DFT results

CO on hydroxylated hexagonal La2O3(0001) at 10.0 OH nm⁻² (not dissociated, surface concentration 0.83E14 cm-2) was studied in rev-vdW-DF2//r2SCAN+rVV10 (remark: not checked against measurements; one of several forms of this termination; the surface is metastable, as it has a lower form), where its adsorption energy (negative if bound) equals -0.26 eV. SiF2(ads) on Mo(321) was studied in r2SCAN+rVV10//rev-vdW-DF2 (remark: the same calculation in rev-vdW-DF2 missed its lab check), where its adsorption energy (negative if bound) equals -3.53 eV and its formation energy (against HF(g), SiH4(g) and H2(g)) equals -4.38 eV. Within optB88-vdW//rev-vdW-DF2, CO2 adsorbed on the silicon-terminated (112) face of tetragonal MoSi2 already covered with 12.1 oxygen atoms per square nanometer (cell cross-section 1.24 nm^2) (remark: the same calculation in rev-vdW-DF2 missed its lab check on clean surfaces; the surface itself rearranges; the layer has a lower arrangement that the search missed; may include a further rebuilding of the surface) is found to have an adsorption energy (negative if bound) of -0.39 eV. Within optB88-vdW//rev-vdW-DF2, PH3 on β-Mo2N(001) with both Mo and N atoms in the terminating layer (remark: the same calculation in rev-vdW-DF2 missed its lab check) is found to have an adsorption energy (negative if bound) of -1.26 eV. Within HSE06-D3//r2SCAN+rVV10, AlMe3 adsorbed on amorphous Al2O3 with 7.2 OH per nm² (not dissociated, surface concentration 0.90E14 cm-2) (remark: not checked against measurements; one small patch, and a learned potential made the glass; counts from the monomer, though the vapour can be largely dimers; the surface is metastable, as it has a lower form; at best metastable, as a reacted form is lower in r2SCAN+rVV10; a bond of the surface opens) is found to have an adsorption energy (negative if bound) of -1.93 eV. Within rev-vdW-DF2//r2SCAN+rVV10, Ti(OiPr)4 adsorbed on amorphous HfO2 with 6.7 OH per nm² (not dissociated, surface concentration 0.42E14 cm-2) (remark: not checked against measurements; one small patch, and a learned potential made the glass) is found to have an adsorption energy (negative if bound) of -1.99 eV. CH3CH2CH3 adsorbed on Al/Co-terminated CoAl(110) was studied in rev-vdW-DF2 (remark: this method missed its lab check), where its adsorption energy (negative if bound) equals -0.36 eV and its formation energy (against CH4(g) and H2(g)) equals 0.98 eV. Within RPBE//rev-vdW-DF2, adsorbed SiCl2 on NiSi(111) (mixed Ni/Si termination, 13.0 Si/nm² preadsorbed) (cell cross-section 1.16 nm^2) (remark: the same calculation in rev-vdW-DF2 missed its lab check on clean surfaces) is found to have an adsorption energy (negative if bound) of -1.41 eV and a change in adsorption energy from the clean surface (positive if weaker) of 0.38 eV. H2 adsorbed on Al-terminated θ-CuAl2(001) precovered with 8.2 CH3 per nm² (1.46 nm² cell) was studied in rev-vdW-DF2 (remark: this method missed its lab check on clean surfaces), where its adsorption energy (negative if bound) equals -0.06 eV and its change in adsorption energy from the clean surface (positive if weaker) equals -0.01 eV. Within ωB97M-V//r2SCAN+rVV10, Ti(OiPr)4 adsorbed on β-Si3N4(0001) with 6.0 F and 6.0 NH per nm² (coverage 0.67 per nm², intact) (remark: not checked against measurements) is found to have an adsorption energy (negative if bound) of -1.17 eV. NF3 adsorbed on Ru(0001), with a full layer of H in fcc hollows (coverage 0.99 per nm², intact) was studied in r2SCAN+rVV10 in VASP (remark: not checked against measurements), where its adsorption energy (negative if bound) equals -0.21 eV. SiH3(NEt2) adsorbed on Si0.5Ge0.5(100)-(2×1), with one H on each dimer atom (not dissociated, surface concentration 0.82E14 cm-2) was studied in rev-vdW-DF2//r2SCAN+rVV10 (remark: not checked against measurements; one random arrangement of the alloy), where its adsorption energy (negative if bound) equals -0.43 eV. Si2H6 adsorbed on Si(100)-(2×1), with one F on each dimer atom (coverage 0.85 per nm², intact) was studied in HSE06-D3//r2SCAN+rVV10 (remark: not checked against measurements; at best metastable, as a reacted form is lower in r2SCAN+rVV10), where its adsorption energy (negative if bound) equals -0.45 eV. ZnEt2 adsorbed on bare In0.5Ga0.5As(110) (not dissociated, surface concentration 0.51E14 cm-2) was studied in r2SCAN+rVV10 (remark: this method missed its lab check; the alloy is an ordered stand-in), where its adsorption energy (negative if bound) equals -1.18 eV. Rh(acac)(cod) adsorbed on Rh(111) precovered with 1.3 acac per nm² (1.57 nm² cell, acac: acetylacetonate, cod: 1,5-cyclooctadiene) was studied in rev-vdW-DF2 (remark: this method missed its lab check on clean surfaces), where its adsorption energy (negative if bound) equals -2.37 eV and its change in adsorption energy from the clean surface (positive if weaker) equals 0.32 eV. Si2Cl6(ads) on NbSi2(10-12) (Si-term., 3.9 CH3O/nm² preadsorbed) (cell cross-section 1.53 nm^2) was studied in r2SCAN+rVV10//rev-vdW-DF2 (remark: the same calculation in rev-vdW-DF2 missed its lab check on clean surfaces; the surface itself rearranges; the layer rearranges into a higher form than its reference, and a lower one may exist; an adsorbed state may be short-lived), where its adsorption energy (negative if bound) equals -0.73 eV. SiH4 on GaAs(100)-(2×2) whose top layer is As dimers, each capped by one H (not dissociated, surface concentration 0.78E14 cm-2) was studied in r2SCAN+rVV10 (remark: not checked against measurements), where its adsorption energy (negative if bound) equals -0.25 eV. Within optB88-vdW//rev-vdW-DF2, SiH3Br(ads) on W(110) (remark: the same calculation in rev-vdW-DF2 missed its lab check; some starts fell apart, so it may be short-lived) is found to have an adsorption energy (negative if bound) of -2.55 eV and a formation energy (against SiH4(g), HBr(g) and H2(g)) of -3.31 eV. Within ωB97M-V//r2SCAN+rVV10, WF6 adsorbed on α-cristobalite SiO2(101) with 2.4 OSiMe3 and 2.4 OH per nm² (coverage 0.61 per nm², intact) (remark: not checked against measurements; one of several forms of this termination) is found to have an adsorption energy (negative if bound) of -0.35 eV. trisilylamine adsorbed on TiN(111), with a full layer of O in the places of the next N (coverage 1.08 per nm², intact) was studied in rev-vdW-DF2 (remark: not checked against measurements; an idealized termination), where its adsorption energy (negative if bound) equals -0.49 eV. SiH2I2/monolayer MoS2, freestanding (not dissociated, surface concentration 0.72E14 cm-2) was studied in r2SCAN+rVV10 (remark: not checked against measurements), where its adsorption energy (negative if bound) equals -0.43 eV. CO adsorbed on OH/H2O-terminated GaN(0001), 3 OH and 1 H2O per 4 top Ga atoms (not dissociated, surface concentration 0.95E14 cm-2) was studied in HSE06-D3//r2SCAN+rVV10 (remark: not checked against measurements; the slab has an unscreened polarization field; the surface is metastable, as it has a lower form; at best metastable, as a reacted form is lower in r2SCAN+rVV10), where its adsorption energy (negative if bound) equals -0.21 eV. surface-bound Al(CH3CH(CH2)CH3)2Cl on RuAl(100) with aluminum termination was studied in rev-vdW-DF2 (remark: this method missed its lab check), where its adsorption energy (negative if bound) equals -2.04 eV and its formation energy (against Al(s), CH4(g), HCl(g) and H2(g)) equals 1.97 eV. Within rev-vdW-DF2//r2SCAN+rVV10, iPrOH adsorbed on Ge(100)-(2×1), with one Cl on each dimer atom (not dissociated, surface concentration 0.78E14 cm-2) (remark: not checked against measurements) is found to have an adsorption energy (negative if bound) of -0.36 eV. H2O2 adsorbed on hydroxylated rutile SnO2(110), with 4.7 terminal OH and 4.7 bridging OH per nm² (coverage 0.78 per nm², intact) was studied in rev-vdW-DF2//r2SCAN+rVV10 (remark: not checked against measurements; depends on the slab's thickness), where its adsorption energy (negative if bound) equals -0.61 eV. AlMe2Cl adsorbed on bare amorphous InGaZnO4 (coverage 0.86 per nm², intact) was studied in HSE06-D3//r2SCAN+rVV10 (remark: not checked against measurements; one small patch, and a learned potential made the glass; counts from the monomer, though the vapour can be largely dimers; at best metastable, as a reacted form is lower in r2SCAN+rVV10), where its adsorption energy (negative if bound) equals -3.08 eV. AlH3 on Al/Sc-terminated Al3Sc(111) was studied in RPBE//rev-vdW-DF2 (remark: the same calculation in rev-vdW-DF2 missed its lab check; some starts fell apart, so it may be short-lived), where its adsorption energy (negative if bound) equals -1.43 eV and its formation energy (against Al(s) and H2(g)) equals -0.13 eV. Within optB88-vdW//rev-vdW-DF2, CH3NCH2 on Al/Ir-terminated IrAl(110) (remark: the same calculation in rev-vdW-DF2 missed its lab check) is found to have an adsorption energy (negative if bound) of -1.61 eV and a formation energy (against CH4(g), NH3(g) and H2(g)) of 1.44 eV. Within rev-vdW-DF2, SiCl4 adsorbed on bare Cu(111) (coverage 1.14 per nm², intact) (remark: the same calculation in r2SCAN+rVV10 missed its lab check; at best metastable, as a reacted form is lower in r2SCAN+rVV10) is found to have an adsorption energy (negative if bound) of -0.38 eV. Within rev-vdW-DF2//r2SCAN+rVV10, ClF3 adsorbed on NH2/NH3-terminated AlN(0001), 3 NH2 and 1 NH3 per 4 top Al atoms (not dissociated, surface concentration 1.00E14 cm-2) (remark: not checked against measurements; the slab has an unscreened polarization field; at best metastable, as a reacted form is lower in r2SCAN+rVV10) is found to have an adsorption energy (negative if bound) of -0.98 eV. Within rev-vdW-DF2, SiHMe3 adsorbed on bare cubic TaN(100), distorted (coverage 0.65 per nm², intact) (remark: the same calculation in r2SCAN+rVV10 missed its lab check; the thin slab distorts; the surface is metastable, as it has a lower form; at best metastable, as a reacted form is lower in r2SCAN+rVV10) is found to have an adsorption energy (negative if bound) of -0.72 eV. Within ωB97M-V//r2SCAN+rVV10, SiMe3(NMe2) adsorbed on bare rutile TiO2(110) (coverage 0.87 per nm², intact) (remark: not checked against measurements; depends on the slab's thickness) is found to have an adsorption energy (negative if bound) of -1.26 eV.